First-principles data

- Al3AgCo2(110) surface (P4/mmm), 8.0 Å slab: SevenNet-l3i5 (machine-learned potential) γ_surf 1.34 J/m^2
- LaSi2TaO8 (I-4), neutral interstitial Si (Si_i), pure-element reservoirs, 24-atom supercell: PBEsol formation energy E_f 4.19 eV
- Ti2NbCo6Al3 (Pmm2): BLYP DOS near EF (about ±0.4 eV) 0.791 states/eV per atom
- InAl3NPAs2 (Pmm2): PBEsol alloy formation enthalpy from the Pmm2 parent compounds In4NPAs2 and Al4NPAs2 -5.513 meV atom⁻¹